Calculated properties

- LaYRh4Si4 [P4/mmm], neutral Rh-on-La antisite (Rh_La), 40-site supercell: DFT-HSE06 average DOS within approximately ±0.4 eV of the Fermi level 0.312 states/eV per atom
- InSb [P3m1], Ir atom occupying an In lattice site (Ir_In), substituted fraction x = 1/18: MACE-MPA-0 (machine-learned potential) substitutional energy 1.0 eV
- Y6Al2C [Fm-3m]: N12 (remark: doubtful: it includes the strain energy of another functional's geometry) formation energy -0.3 eV per atom
- Ni6SiS2 [I4mm]: DFT-r2SCAN average DOS within approximately ±0.2 eV of the Fermi level 0.575 states/eV per atom
- Sr2HfPbO6 (010) surface [P21/c], t_film = 8.8 Å: DFT-PBEsol surface energy γ 1.1 J/m2
- Sr3Ga2P4 [C2/c], Ge atom occupying a Ga lattice site (Ge_Ga), substituted fraction x = 1/8: optB88-vdW (remark: doubtful: it includes the strain energy of another functional's geometry) substitutional energy 1.3 eV
- ScIrRh6 [Fm-3m]: HSE12 average DOS within approximately ±0.4 eV of the Fermi level 0.534 states/eV per atom
- MoCoGa [I4mm], neutral Co vacancy (V_Co), 27-site supercell: DFT-HSE06 average DOS within approximately ±0.4 eV of the Fermi level 0.391 states/eV per atom, DOS spin polarization near E_F -35.91 %, largest local spin magnetic moment μ_spin 1.635 μ_B